{"formula": "hexagonal GaN(11-20) on top of orthorhombic Ta3N5(110)", "xc": "r²SCAN+rVV10 with HSE06 band edges", "valence band offset E_v(film) − E_v(substrate) [eV]": 0.184, "conduction band offset E_c(film) − E_c(substrate) [eV]": 1.15}
{"formula": "rhombohedral AlF3(0001) deposited on tetragonal Ca3BN3(110), lattice match 2", "xc": "r²SCAN+rVV10", "work of separation [J/m^2]": 1.54, "minimum atom–atom distance between film and substrate [angstrom]": 1.79, "interface dipole potential step ΔV [eV]": 2.72}
{"formula": "a-Hf2Tm2O7/GaN", "xc": "r2SCAN", "remark": "a learned potential made the glass", "density ρ of the insulating film [g/cm³]": 9.10, "insulator ε_∞": 3.95}
{"formula": "tetragonal SnO(001) deposited on orthorhombic LaAsTe(100)", "xc": "r²SCAN+rVV10", "work of separation [J/m^2]": 0.426, "minimum atom–atom distance between film and substrate [angstrom]": 3.45, "interface dipole potential step ΔV [eV]": 1.28}